Calculated properties

Sn₂PI in Pmc2₁, -0.75% biaxial strain in the (100) plane | LDA | calculated bandgap 0.00 eV
ordered Zn₀.₇₅Hg₀.₂₅Te in Amm2, Ima2 order | HSE06@PBE | calculated bandgap 1.41 eV
ordered Hg₀.₂₅Zn₀.₇₅S in P3m1 | HSE06@PBE | calculated bandgap 1.76 eV
HgCdSTe in P3m1, -1.2% uniaxial strain along [0001] | HSE06 | calculated bandgap 0.46 eV